With SOGGA, we obtain for the (110) facet of Sc2TiZn3 [P4/mmm] (13.7 Å thick layer) a N(E) within ~0.2 eV of EF of 1.149 states/eV per atom.